Computed values

| Crystal | Space group | Method | Stiffness coefficient c11 [GPa] | Stiffness coefficient c12 [GPa] | Stiffness coefficient c13 [GPa] | Stiffness coefficient c22 [GPa] | Stiffness coefficient c23 [GPa] | Stiffness coefficient c33 [GPa] |
|---|---|---|---|---|---|---|---|---|
| Cu3O4 | Ibam | r2SCAN meta-GGA | 299 | 107 | 86.0 | 76.8 | 45.3 | 186 |